Simulation summary

a free-standing (001) film of 2 cation layers cut from tetragonal (P42/nmc) ZrO2, indexed on a 3.6 × 3.6 × 5.2 Å cell, with 2 H2O taken up on each face per 26 Å² cell by PBEsol on r2SCAN+rVV10 geometries (remark: not checked against measurements; it may have no barrier to the lower form; sensitive to the arrangement of H; only metastable) => absolute value of the vacuum-level discontinuity across the film 0.59 eV